Simulation summary

Within r²SCAN+rVV10, RhTeI (C2/m) is found to have a calculated band gap of 0.71 eV.